- trigonal Cu2GaO4Sc in P-3m1, No. 164: WC (remark: doubtful) hole conductivity effective mass (directional harmonic mean) 1.215 m₀
- trigonal AsO6PbSb in P-31c, No. 163, +2.4% equibiaxial strain in (0001): DFT (PBEsol) hole conductivity effective mass (directional harmonic mean) 0.681 m₀, direction-averaged in-plane stress σip (positive for tension) 6.771 GPa
- monoclinic GeMg2N4Si in Pc, No. 7: PBEsol+D3(BJ) hole conductivity effective mass (directional harmonic mean) 1.512 m₀
- rhombohedral Ba4GeSeTe4 in R3m, No. 160: DFT (PBE) hole conductivity effective mass (directional harmonic mean) 0.514 m₀
- monoclinic ordered Ge0.75Si0.25O2 in C2, No. 5, (010) in-plane biaxial strain of +1.6%, no out-of-plane cell relaxation: DFT (PBE) hole conductivity effective mass (directional harmonic mean) 3.012 m₀, energy relative to the unstrained structure 0.848 meV/atom, direction-averaged in-plane stress σip (positive for tension) 0.804 GPa
- monoclinic Ca4GeN4 in P21/c, No. 14: DFT (r2SCAN) (remark: doubtful) hole conductivity effective mass (directional harmonic mean) 1.218 m₀
- rhombohedral Sb3ScSe3Te3 in R3m, No. 160: optB88-vdW hole conductivity effective mass (directional harmonic mean) 0.512 m₀
- monoclinic Cs2F2GaH4Li in C2/m, No. 12, under uniaxial strain of +2% in the [001] direction, other dimensions fixed: DFT-LDA (remark: doubtful) hole conductivity effective mass (directional harmonic mean) 0.800 m₀
- In4SeS3 in Pm, +2.4% shear strain between [001] and [010]: DFT (PBE) (remark: doubtful: it relaxed to a cell whose proportions differ from the given one's by over 8%) hole conductivity effective mass (directional harmonic mean) 0.691 m₀, energy relative to the unstrained structure 0.716 meV/atom, shear stress 0.358 GPa
- tetragonal Cd3SSe2 in I-4m2, No. 119: DFT (PBE) hole conductivity effective mass (directional harmonic mean) 0.204 m₀
- rhombohedral Br3I3Rb2S in R3m, No. 160, +3% [0001]/[1-100] shear strain: DFT-LDA (remark: doubtful) hole conductivity effective mass (directional harmonic mean) 0.756 m₀
- monoclinic ordered GaP0.75As0.25 in Cm, No. 8, uniaxial strain ∥ [010]: -3%: revPBE+D3(BJ) hole conductivity effective mass (directional harmonic mean) 0.186 m₀